Simulation summary

Ti(CH3CH(CH3)O)4(g) + 4 SiH2I2(g) → TiSi2(s) + 2 SiI4↑ + 4 CH3C(CH3)O↑ + 6 H2↑ / rev-vdW-DF2 (remark: this method missed its lab check, putting depositions too far uphill) / electronic reaction energy 5.16 eV / reaction free energy with each gas at 1 bar (200 °C) 0.00 eV / reaction free energy with each gas at 1 bar (300 °C) -0.91 eV / reaction free energy with each gas at 1 bar (400 °C) -1.82 eV
reaction Ir(hfac)(CO)2(g) + 3/2 HCHO(g) → Ir(s) + 2 CF3CHO(g) + 1/2 C2H4(g) + 7/2 CO(g), hfac: hexafluoroacetylacetonate / optB88-vdW//rev-vdW-DF2 (remark: this method missed its lab check, putting depositions too far uphill) / electronic reaction energy 2.72 eV / reaction free energy with each gas at 1 bar (200 °C) -0.34 eV / reaction free energy with each gas at 1 bar (300 °C) -0.92 eV / reaction free energy with each gas at 1 bar (400 °C) -1.50 eV